orthorhombic titanium monosilicide in Cmmm by DFT (r2SCAN) (remark: without LO-TO splitting) → highest phonon wavenumber at q = 0 (without LO–TO splitting) 366 1/cm